Compound; Symmetry; Functional; Result; experimental value
Al2O3; R-3; r²SCAN shifted to the HSE06 gap; "refractive index at long wavelengths 1.69; electronic permittivity 2.85; refractive index at 589 nm 1.70; birefringence at long wavelengths 0.018; birefringence at 589 nm 0.019; Abbe number 91"; "Al2O3 (corundum, R-3c): size of the birefringence 0.008 (single crystal, visible); Al2O3 (phase not stated): electronic permittivity 3.1 (from n squared); Al2O3 (sapphire, R-3c): refractive index 1.77 (visible)"
Zr₂MnRu; P4/mmm; DFT (r2SCAN); "plasma frequency 3.43 eV; rms Fermi velocity 3.25 ×10⁵ m/s; resistivity times mean free path 14.9 ×10⁻¹⁶ Ω m²; lowest plasma frequency 3.28 eV; highest plasma frequency 3.70 eV; resistivity times mean free path along best axis 13.9 ×10⁻¹⁶ Ω m²"; -